RPBE//rev-vdW-DF2 gives CH₃C(CH)CH₃ adsorbed on the Al/Ru-terminated RuAl(110) surface (remark: the same calculation in rev-vdW-DF2 missed its lab check) a formation energy (against CH4(g) and H2(g)) of 3.92 eV. r²SCAN gives the vacancy neighboring the F interstitial (v_Ge–Fᵢ) in diamond-cubic germanium in Fd-3m, No. 227 (at the experimental lattice parameters, charge state -3) (remark: such values missed their lab check; one k-point can split like atoms by about 0.3 eV) an initial-state Ge 2p binding-energy shift from the perfect crystal (one atom 3.9 Å from the defect's centre) of -0.71 eV, an initial-state Ge 2p binding-energy shift from the perfect crystal (mean over 3 atoms 4.0 Å from the defect's centre) of -0.72 eV, an initial-state Ge 2p binding-energy shift from the perfect crystal (mean over 2 atoms 4.2 Å from the defect's centre) of -0.44 eV, an initial-state Ge 2p binding-energy shift from the perfect crystal (one atom 4.4 Å from the defect's centre) of -0.84 eV and an initial-state Ge 2p binding-energy shift from the perfect crystal (mean over 2 atoms 4.5 Å from the defect's centre) of -0.80 eV. TASK gives interstitial H near the GeO₂/Ge(001) interface (depth of 1.9 Å in amorphous GeO₂ from interface 2, 1 O neighbor(s) in charge state +1, 1 Ge neighbor(s) in charge state -1) (remark: one site in one model; its rebonding leaves an atom further out short of a bond; the same calculation in HSE06 missed its lab check) a transition level above valence band of Ge (+1/-1) of 0.46 eV. LAK on r2SCAN geometries predicts that diamond-structure Si (Fd-3m) in which Mn replaces 0.781% of the atoms (N_Mn = 3.9×10²⁰ cm⁻³) (neutral dopants arranged periodically, fixed undoped r2SCAN cell, without spin-orbit interaction) (remark: not checked against measurements; the valence band edge is ill-defined) has a calculated mean energy of the majority-spin impurity band in the gap (above the valence band edge) of 0.50 eV, a calculated bottom of the majority-spin impurity band in the gap (above the valence band edge) of 0.16 eV, a calculated top of the majority-spin impurity band in the gap (above the valence band edge) of 0.76 eV, a filling of the majority-spin impurity band in the gap of 33 %, a share on Mn of the majority-spin impurity band in the gap of 31 % and a share on Mn's neighbors of the majority-spin impurity band in the gap of 28 %. rev-vdW-DF2 predicts that the band of the symmetric Hf-O stretch of O bonded to Hf and three La (mixed with the La-O stretch of O bonded to Hf and three La; one mode per cell) at the reacting site after the step O-H* + O-HfCl3* → (O)2HfCl2* + HCl (earlier: HfCl4 binds at O-H and loses Cl as HCl) on (0001)-oriented hexagonal La₂O₃ with a hydroxylated surface (OH coverage: 10.0 nm⁻²) (1.2 nm² surface cell) (remark: such values missed their lab check in r2SCAN+rVV10; one of several forms of this termination; the product may have lower forms) has a harmonic wavenumber of 655 cm-1. binary-encounter-Bethe (BEB) theory on Hartree-Fock orbitals with an ωB97M-V threshold gives gaseous TiCl(OMe)2 (name: chlorodimethoxotitanium) (remark: not checked against measurements) an electron-impact ionization rate coefficient (Maxwellian electrons, kT = 2 eV) of 3e-16 m³/s, an electron-impact ionization rate coefficient (Maxwellian electrons, kT = 3 eV) of 2.4e-15 m³/s, an electron-impact ionization rate coefficient (Maxwellian electrons, kT = 5 eV) of 1.7e-14 m³/s and an electron-impact ionization rate coefficient (Maxwellian electrons, kT = 10 eV) of 9.3e-14 m³/s. RPBE at r2SCAN's lattice predicts that a Mg dopant on a Si site neighboring a missing C atom (Mg_Si–v_C) in 4H-carborundum (4H polytype, charge -1, Cs symmetry, local vibrational mode: the highest of 3, mostly of atoms other than the defect's Mg, in a phonon gap) (remark: its lab check passed, but had no case like this) has a harmonic wavenumber of 694 cm-1. harmonic transition-state theory on optB88-vdW//rev-vdW-DF2 predicts that cleavage of iodine from surface-bound AlFI, with AlF and I both staying adsorbed, on Ni₂Al₃(10-11) terminated by aluminum (remark: the same calculation in rev-vdW-DF2 missed its lab check on barriers) has a log10 of the forward rate constant in s⁻¹ (200 °C) of 8.9, a log10 of the forward rate constant in s⁻¹ (300 °C) of 9.4, a log10 of the forward rate constant in s⁻¹ (400 °C) of 9.8 and a log10 of the backward rate constant in s⁻¹ (300 °C, per site at unit coverages) of 5.1. rev-vdW-DF2//r2SCAN+rVV10 gives the reaction 1/2 I2(g) → I(surface) on reconstructed C54 TiSi₂(001) slab with 5.1 I per nm² adsorbed (1.57 nm² supercell) (remark: not checked against measurements; a rebuilt layer, which a real surface needn't reach) a mean reaction energy (from zero up to this coverage) of -2.03 eV and a mean reaction energy (from 3.8 per nm² up to this coverage) of -2.18 eV. rev-vdW-DF2 predicts that SiH₄ adsorbed on the Si-terminated NiSi₂(111) surface pre-covered by 15.6 Ni nm⁻² (supercell area of 1.15 nm²) (remark: this method missed its lab check on clean surfaces) has an adsorption energy (negative if bound) of -1.58 eV. ωB97M-V/C-PCM//B3LYP-D4 predicts that the attack of HF₂⁻ in water that breaks the Si-Si bond of Si(OSiH₃)(SiH₃)₂-SiH₃ (a model cluster for native-oxide-covered silicon) (3 additional explicit water molecules, 1 M etchant, associative mechanism) (remark: this method missed its lab check; in ωB97M-V/SMD it lies below a neighboring minimum, so is no barrier from that side) has a Gibbs energy of the second transition state relative to the separated reactants (Si-Si breaks, 25 °C) of 73.3 kJ/mol and a Gibbs energy of the third transition state relative to the separated reactants (2 H transfers, 25 °C) of 74.9 kJ/mol. HSE06 on r2SCAN geometries gives a Ga atom (bonded to 4 O; 3.40 Å from the defect) at an O vacancy with one H 2.2 Å away (charge -1; as H on metal; the missing O was bonded to 1 Ga and 3 Zn; the metals nearest to the vacant site are Ga at 1.5 Å, Zn at 1.7 Å, Zn at 1.8 Å, Zn at 2.0 Å and Ga at 3.3 Å) in a-GaZnO (Ga:Zn = 1:1) (remark: such values missed their lab check; a learned potential made the glass; metals trap two of the electrons) a quadrupole coupling C_Q of ⁷¹Ga of -19.3 MHz.